DFT results

formula & system & functional & remark & per-cell infrared absorption intensity for light polarized normal to the surface [km/mol] \\
\hline
α-cristobalite SiO2(101) with 4.9 single silanols per nm² & band of the O-H stretch of OH bonded to Si (one mode per cell) at the reacting site after the step Zr-O-H* + HfCl4 → Zr-O-HfCl3* + HCl (earlier: ZrCl4 binds at O-H and loses Cl as HCl, then H2O replaces the grafted group's Cl with OH, releasing HCl (three times)), 1.6 nm² cell & rev-vdW-DF2 & not checked against measurements; the product may have lower forms & 2.2 \\